DFT results

[SevenNet-l3i5 (machine-learned potential)] Ti-Ta-W-Mo compound TiTaWMo (Cmm2, No. 35): formation energy from the elements = -0.10 eV atom⁻¹